Crystal	Space group	Case	Theory	Remark	Result
gallium zinc oxide (amorphous, 5 Ga per 1 Zn)	-	O atom (bonded to 3 Ga; 3.68 Å from the defect) at interstitial H (charge -1; as a hydroxyl; nearest metals Ga at 2.5 Å, Ga at 2.8 Å, Ga at 2.8 Å, Ga at 2.8 Å and Zn at 3.2 Å)	HSE06 on r2SCAN geometries	such values missed their lab check; a learned potential made the glass; metals trap two of the electrons	quadrupole coupling C_Q of ¹⁷O -5.00 MHz
indium gallium oxide (amorphous, 2 In per 1 Ga)	-	In atom (with a share of the trapped electrons; neighbours O at 2.14, 2.19, 2.23, 2.27 and 2.44 Å; nearest metal Ga at 3.14 Å; 2.06 Å from the defect) at an O vacancy (charge 0; the missing O was bonded to 2 In and 2 Ga; nearest metals Ga at 1.6 Å, In at 2.1 Å, Ga at 2.2 Å, In at 2.4 Å and Ga at 3.4 Å)	HSE06 ΔSCF on r2SCAN geometries	not checked against measurements; a learned potential made the glass; the structure isn't a minimum in HSE06	core-level In 3d binding-energy shift (relative to its element's mean in the defect-free film) -0.08 eV
gas-phase ligand exchange Al(CH3CH(CH3)O)(CH3)2 + SiCl(CH3)3 → Al(CH3)2Cl + Si(CH3)3(OCH(CH3)2)	-	-	PBE0-D3(BJ)//ωB97X-D3(BJ)	not checked against measurements	reaction enthalpy at 298 K -21.6 kJ/mol
clean Ge(001)-(2×1) apart from the reaction site	-	reaction SiH2Cl* → SiH2* + Cl* (decomposition of an adsorbed fragment; the group's Cl moves to a surface Ge atom that is bonded to its site, and its Si atom bonds to a surface Ge atom that is bonded to its site) at neighbouring atoms of two dimers in one row (Ge-SiH2Cl and Ge-Cl), cell cross-section 2.56 nm² parallel to the surface	transition-state theory on r2SCAN+rVV10	this method missed its lab check on barriers; the reference surface relaxed to a lower form	log10 of the rate constant of crossing the barrier in s⁻¹ (300 °C) 5.7; log10 of the rate constant of crossing the barrier in s⁻¹ (400 °C) 6.7; log10 of the rate constant of crossing the barrier in s⁻¹ (500 °C) 7.4
the reaction CCCH2O* → CH2CC* + O* on Ir(100)	-	-	rev-vdW-DF2	this method missed its lab check	activation barrier from the adsorbed reactant 0.79 eV
CHOH adsorbed on the Al-terminated Ni2Al3(10-11) surface	-	-	rev-vdW-DF2	this method missed its lab check	formation energy (against CH4(g), H2O(g) and H2(g)) 1.02 eV
ordered Mg0.5Zn0.5O	Pmc21	F_i defect, chemically ordered alloy, growth conditions giving the lowest formation energy, Δμ(F) = -3.34 eV with respect to elemental F	r2SCAN with HSE06 band edges	a lower state may be missing; the guest may have taken a host atom's site; the host itself is unstable; the chemical potentials are unsure; not checked against measurements	formation energy with Fermi level at valence band top (charge +1) 1.36 eV
oxygen-vacancy–nitrogen complex near the interface of an amorphous La2O3 film on amorphous HfO2	-	0.5 Å deep in a-HfO2, measured from interface 1	hybrid DFT (HSE06)	one site in one model	net spin moment (charge state +5) 0.00 μB; length of the N atom's shortest bond, to O (charge state +5) 1.365 Å; intrinsic atomic orbital (IAO) charge of the N atom (charge state +5) 0.32 e
ZrCp(NMe2)3 adsorbed on hydroxylated β-Ga2O3(010), with 5.8 terminal OH and 5.8 bridging OH per nm²	-	non-dissociative adsorption, θ = 0.73 nm⁻²	r2SCAN+rVV10	not checked against measurements	adsorption energy (negative if bound) -1.28 eV
4H-SiC(0001) slab whose top Si atoms each carry one OH	-	ordered monolayer of the aminosilane C10H16F9NSi (O-H* + R-SiMe2(NMe2) → O-SiMe2R* + HNMe2, R = 1H,1H,2H,2H-perfluorohexyl), Γ = 3.05 molecules nm⁻², 1/cell	rev-vdW-DF2	not checked against measurements; on the hexagonally stacked one of this polytype's two terraces	reaction energy per molecule (from the uncoated surface and the gas, negative if favourable) -0.56 eV; reaction energy per area (from the uncoated surface and the gas, negative if favourable) -1.7 eV/nm²
[Ru(C6H4O2)3]³⁻(aq)	-	octahedral, doublet, ligand bound by 6 phenolic O; ligand, in any protonation state: catecholate	ωB97M-V/SMD//B3LYP-D4 with no outer waters	-	intrinsic atomic orbital charge on Ru 1.24 e; mean intrinsic atomic orbital charge per catecholate ligand -1.42 e; spin population on Ru 0.84
intermediate complex in the ligand exchange ZrHCl3 + BH3 → ZrH2Cl2 + BH2Cl in the gas phase	-	total spin 0, having both the existing and the new bonds	ωB97X-D3(BJ)	-	entropy at 298 K and 1 bar relative to the separated reactants -148.8 J/(mol K); Zr-B distance (additional bond between the two reactants) 2.41 Å; Zr-B Mayer bond order (additional bond between the two reactants) 0.36; Zr-H distance (additional bond between the two reactants) 2.17 Å; Zr-H Mayer bond order (additional bond between the two reactants) 0.20; total Hirshfeld charge on the first reactant's atoms 0.10 e
reaction Si3H8* + Br* → SiH3SiH2SiH2* + HBr* on Si-terminated Mo3Si(110) precovered with 7.4 Br per nm²	-	1.35 nm² of surface per periodic cell	harmonic transition-state theory on RPBE//rev-vdW-DF2	the barrier may be too high, as the path starts above the reactants' lowest state; the layer rearranges into a higher form than its reference, and a lower one may exist	log10 of the backward rate constant in s⁻¹ (300 °C, per site at unit coverages) -10.8
β-Si3N4	-	Ag_Si defect, charge -2, spin 1/2, about Cs symmetry, nucleus: Si with 4 N at 1.67 to 1.74 Å, 3.06 Å from the atom with the most spin	hybrid DFT (HSE06)	the isotropic part lacks core polarization	isotropic ²⁹Si hyperfine coupling a 6.41 MHz; axial ²⁹Si hyperfine coupling b (A∥ = a + 2b) -1.98 MHz
alpha-Al2O3	-	Pt_Al defect, charge -1, spin 1, about C3 symmetry, nucleus: Al with 6 O at 1.89 to 1.95 Å, 2.71 Å from the atom with the most spin	DD-PBE0 on HSE06 geometries	-	quadrupole coupling eQVzz/h of ²⁷Al 2.30 MHz; net spin on the atom (in its Voronoi cell) -0.004 electrons
MgO	-	Al_Mg–N_O complex, charge +1, spin 1/2, about C2v symmetry, nucleus: O with 6 Mg at 2.08 to 2.11 Å, 3.01 Å from the atom with the most spin, mean of 2 alike	DD-PBE0 on HSE06 geometries	-	isotropic ¹⁷O hyperfine coupling a 1.51 MHz; axial ¹⁷O hyperfine coupling b (A∥ = a + 2b) -0.12 MHz; quadrupole coupling eQVzz/h of ¹⁷O 0.37 MHz; net spin on the atom (in its Voronoi cell) -0.002 electrons